First-principles data

* AlAsGa₂N₂ in No. 156: PBE+D3(BJ) calculated Eg 0.00 eV
* Re₂SeTe₇W₂ in No. 156: DFT (PBEsol) calculated Eg 0.00 eV
* PtTe₄V in No. 10, -3% (100) biaxial strain: DFT-LDA calculated Eg 0.00 eV
* Ag₂InO₄Sc in No. 164, -1% (0001) biaxial strain: HSEsol calculated Eg 2.14 eV